Simulation summary

- RhNbSe2Te2 in Pm, sheet, 2 layers: r²SCAN+rVV10 (remark: doubtful) work function 5.15 eV
- monoclinic Ta₉Nb₂ in C2/m, (110) surface, slab thickness = 8.9 Å: HSE06 work function 4.13 eV